DFT results

Crystal	Space group	System	Functional	Remark	Result
hafnon (hafnium silicate)	-	Mn substituting for Hf, charge -2, spin 5/2, about D2d symmetry, nucleus: Mn with 8 O at 2.17 to 2.42 Å, part of the defect and with the most spin	DD-PBE0 on HSE06 geometries	transition-metal guests' couplings missed their lab check; the orbital term is left out, and may be large	⁵⁵Mn Fermi contact parameter -177 MHz; axial hyperfine constant b(⁵⁵Mn) (A∥ = A<sub>iso</sub> + 2b) -1.41 MHz
gallium arsenide (GaAs)	-	O substituting for As next to the As vacancy, net spin moment: 1 μB for charge +1, 0 μB for charge 0, metastable defect configuration for charge +1	HISS	one charge is never the lowest (negative U); such values missed their lab check	structural relaxation energy of the q = 0 state from the atomic positions of the q = +1 state 0.44 eV
F-43m InSb host with beryllium incorporated at 3.12% of the indium lattice positions (4.5×10²⁰ cm⁻³)	-	periodic impurity array (q = 0), undoped r2SCAN+rVV10 latt. params., w/o SOC	LAK on r2SCAN geometries	not checked against measurements	hole Fermi energy measured down from the top of the valence band 0.193 eV; conduction band minimum relative to the Fermi level 0.552 eV
gaseous SbH2(NiPr2)	-	name: (diisopropylamido)dihydridoantimony	ωB97X-D3(BJ)	-	shortest Sb–H bond length (central atom to ligand) 1.707 Å; center-to-ligand d<sub>max</sub>(Sb–H) 1.720 Å; distance between Sb and N 2.011 Å; H–Sb–H angle 91 °; smallest angle between Sb–H and Sb–N bonds at the same Sb atom 94 °; maximum bond angle θ(H-Sb-N) 98 °
polar orthorhombic (Pca21) ZrO<sub>2</sub> with Ti on 12.5% of the cation sites	-	biaxially strained (+2%) (111) film, single Zr<sub>28</sub>Ti<sub>4</sub>O<sub>64</sub> SQS, coherent polarization reversal, O-crossing path through Pbcm (cation planes traversed)	LDA	the same calculation in r2SCAN+rVV10 missed its lab check; the polar phase is strongly distorted; real films switch at far lower fields	homogeneous-switching coercive field from the path's steepest slope, forward 12.8 MV/cm; theoretical intrinsic coercivity from the steepest slope of the polarization-reversal path, backward 14.4 MV/cm
monoclinic hafnium oxide	P2<sub>1</sub>/c	Mg substituting for Hf next to Y substituting for Hf, charge 0, spin 1/2, about C1 symmetry, nucleus: O with 3 Hf at 2.05 to 2.14 Å, 3.28 Å from the atom with the most spin	r2SCAN on HSE06 geometries	in a test radical the isotropic part was over 25% off the all-electron value	¹⁷O isotropic hyperfine coupling constant -20.7 MHz; A<sub>dip</sub>(¹⁷O) (A∥ = A<sub>iso</sub> + 2A_dip) -16.8 MHz
3R-molybdenum disulfide	-	vanadium substituting for Mo	HSE06 + a hydrogenic model with r2SCAN's band mass	less sure for a partly filled d or f shell; this method missed its lab check	E(0/1-) - E<sub>VBM</sub> 0.08 eV; E<sub>CBM</sub> - E(0/1-) 1.21 eV
a single W adatom on Ta(110) with Pd in a quarter of its top layer	-	-	r2SCAN+rVV10	the added element's arrangement is assumed	energy change when the adatom swaps with a surface atom -1.875 eV
rutile titanium dioxide	P4<sub>2</sub>/mnm	Au substituting for Ti, spin magnetic moments of 0 and 1 μB in charge states -1 and -2, respectively	DD-r2SCAN + one-dimensional multiphonon theory with HSE06 coupling	depends on the cell's size; a lower state was found; from an extrapolated curve; such values missed their lab check badly, and real capture can be far faster	electron capture cross section by direct multiphonon emission at 300 K for the defect in charge state -1 9.7e-15 cm²
amorphous Al<sub>2</sub>O<sub>3</sub> with 7.2 OH/nm²	-	band of the Al-O stretch of OH bonded to Al and Hf (one mode per cell) at the reacting site after the step O-H* + HfCl4 → O-HfCl3* + HCl, lateral cell size 1.1 nm²	rev-vdW-DF2	not checked against measurements; one small patch, and a learned potential made the glass; other bonds also changed, which the equation doesn't show; the product may have lower forms	IR intensity per cell from the dynamic dipole normal to the surface 11 km/mol
interstitial H in amorphous Ga-Zn oxide (Ga:Zn = 2:1)	-	168-atom sample no. 4, Fermi level at the conduction band minimum, against ½H2	HISS	a learned potential made the glass; not checked against measurements	defect formation energy at the lowest-energy site, q = +1 -0.33 eV
dissociation step *Rh(CH<sub>3</sub>)(PF<sub>3</sub>)<sub>2</sub> → *Rh(PF<sub>3</sub>)<sub>2</sub> + *CH<sub>3</sub> on the (100) facet of Rh	-	-	harmonic transition-state theory on optB88-vdW//rev-vdW-DF2	the same calculation in rev-vdW-DF2 missed its lab check on barriers; a ligand is bound by another atom than usual; the barrier may be far too high, as the path may not begin at the reactant's lowest pose	log10(k<sub>rev</sub>/s⁻¹) at 300 °C, per site at unit coverages 9.8
a-In–Ga–Zn–O with cation ratio In:Ga:Zn = 4:1:1	-	O atom (bonded to 4 In and 1 Zn; 3.19 Å from the defect) at an O vacancy holding one H (charge +1; as H on metal; the missing O was bonded to 4 In; nearest metals In at 2.1 Å, In at 2.2 Å, In at 2.3 Å, In at 2.8 Å and In at 3.8 Å)	LAK on r2SCAN geometries	such values missed their lab check; a learned potential made the glass; the sign means little, as η is near 1	¹⁷O quadrupole coupling constant (C_Q) 1.05 MHz
quartz (silica)	P3<sub>2</sub>21	Zr substituting for Si next to the F interstitial, energetically preferred configuration in each charge state	r2SCAN	not checked against measurements	E(0/1-) - E<sub>VBM</sub> 1.20 eV; pressure coefficient of ε(0/-1) − E<sub>V</sub> 90 meV/GPa; rate of change with pressure of E<sub>C</sub> − E<sub>T</sub> for the (0/-1) level 3 meV/GPa
MoO<sub>2</sub>I<sub>2</sub> on a tetragonal MoSi<sub>2</sub>(110) surface terminated by both Mo and Si atoms	-	-	RPBE//rev-vdW-DF2	the same calculation in rev-vdW-DF2 missed its lab check on binding energies	Gibbs free energy change on adsorption (harmonic) at 200 °C and 10 Pa -1.04 eV; Gibbs free energy change on adsorption (harmonic) at 300 °C and 10 Pa -0.75 eV; Gibbs free energy change on adsorption (harmonic) at 400 °C and 10 Pa -0.47 eV
trimolybdenum silicide (Mo<sub>3</sub>Si)	Pm-3n	suspended (100)-oriented film, 1.41 nm in thickness,, thickness: 11 atomic layers, termination: Mo/Si on each face, T = 300 K, J ∥ more conductive in-plane <100> axis	PBEsol + non-self-consistent spin-orbit coupling on rescaled r2SCAN geometries	not checked against measurements	width-normalised ballistic conductance for a chemical potential shift of -0.2 eV 11.0 G₀/nm; width-normalised ballistic conductance for a chemical potential shift of -0.1 eV 12.4 G₀/nm; width-normalised ballistic conductance for a chemical potential shift of +0.1 eV 13.0 G₀/nm; width-normalised ballistic conductance for a chemical potential shift of +0.2 eV 12.8 G₀/nm
interstitial O near the interface of amorphous Al2O3 on amorphous SiO2	-	2.7 Å into the amorphous Al2O3 from interface 1, bonded to 1 Al + 1 Si at charge 0, bonded to 3 Al at charge -2	r2SCAN	one site in one model; a metastable level in HSE06; the defect moves or rebonds away from this site; its depth differs with its charge; the same calculation in HSE06 missed its lab check	ε(0/-1) − E<sub>VBM</sub>, a-Al<sub>2</sub>O<sub>3</sub> 0.92 eV
the reaction (CH3)3CNH2* → (CH3)3CNH* + H* on Mo(110) precovered with 1.7 PhEt per nm²	-	1.75 nm² cell, PhEt: ethylbenzene	r2SCAN+rVV10//rev-vdW-DF2	the same calculation in rev-vdW-DF2 missed its lab check on clean surfaces' barriers; the barrier may be too high, as the path starts above the reactants' lowest state; the layer rearranges into a higher form than its reference, and a lower one may exist; the search may have missed a lower arrangement of the layer	forward activation barrier from the adsorbed reactant 0.91 eV
aqueous oxidation of an edge SiF<sub>2</sub>-Si linkage in an H-terminated 10-atom Si cluster that represents the (100) surface, by peracetic acid in the presence of HF	-	multi-step oxidation pathway, 3 extra explicit waters, 1 mol L⁻¹ pre-associated etchant	PBE0-D3(BJ)/SMD//B3LYP-D4	this method missed its lab check	free energy of the pre-reaction complex with respect to the isolated reactants at 25 °C 30.1 kJ mol⁻¹; free energy of TS1 (Si–O formation with H transfer) relative to the isolated reactants at 25 °C 44.6 kJ mol⁻¹; ΔG(separated reactants → intermediate adduct) at 25 °C 40.9 kJ mol⁻¹; Gibbs energy at 25 °C of the 2nd TS (forming bond Si–O, breaking bonds Si–Si and O–O, 2 hydrogen transfers) minus that of the separated reactants 49.1 kJ mol⁻¹; G<sub>rel</sub> of the product complex (25 °C, reference: infinitely separated reactants) -482.0 kJ mol⁻¹
Si–Ge bond cleavage in Si(GeH<sub>3</sub>)(OH)<sub>2</sub>-GeH<sub>3</sub> (a cluster model of SiGe) by HF in aqueous solution	-	no additional explicit waters, 1 M etchant, direct pathway without adduct formation	r2SCAN-D4/SMD//B3LYP-D4	this method missed its lab check; the change with temperature is unreliable; ωB97M-V's barriers for Ge and SiGe are far above those from measured etch rates	log10 of the reaction rate per bond in 1/s from the Eyring equation at 80 °C with 1 M etchant -8.2
single Al atom adsorbed on the Au(111) surface at a biaxial tensile strain of 1.5%	-	-	r2SCAN+rVV10	not checked against measurements; the adatom is metastable, as it's lower once it enters or rearranges the surface	minimum activation energy for surface diffusion by hopping 0.090 eV; activation energy for adatom exchange with a surface atom 0.162 eV
parallel-plate capacitor of wurtzite-type Al<sub>0.86</sub>B<sub>0.14</sub>N(0001) with both W(111) plates grounded	-	8 cation layers thick, ordered alloy with zigzag minority-cation chains, bcc W strained to match the film, abrupt interfaces, single domain	LDA on r2SCAN+rVV10 geometries	the same calculation in r2SCAN+rVV10 missed its lab check; includes any change in the interface's bonding	change in electron barrier height on polarisation reversal (pointing away from the electrode minus towards it) 0.64 eV
hydrolysis of Si-O in Si(OH)<sub>3</sub>-OH by water with H<sub>2</sub>SO<sub>4</sub> assisting, in aqueous solution	-	extra explicit H2O: 3, etchant: 1 mol/L, preassociated, mechanism: associative	PBE0-D3(BJ)/SMD//B3LYP-D4	this method missed its lab check; in ωB97M-V/SMD it lies below a neighboring minimum, so is no barrier from that side	free energy of TS1 (Si–O formation with H transfer) relative to the isolated reactants at 25 °C 55.3 kJ mol⁻¹; TS2 free energy referenced to the free reactants (H-transfer step, T = 25 °C) 54.2 kJ mol⁻¹
2H-molybdenum diselenide	P6<sub>3</sub>/mmc	Au substituting for Mo	DD-RSH-CAM	-	shortest Au–Se bond length, q = +1 2.47 Å; distance of the Au atom from the lattice site, charge +1 0.56 Å; shortest Au–Se bond length, q = 0 2.47 Å; distance of the Au atom from the lattice site, charge 0 0.59 Å; shortest Au–Se bond length, q = -1 2.46 Å; distance of the Au atom from the lattice site, charge -1 0.57 Å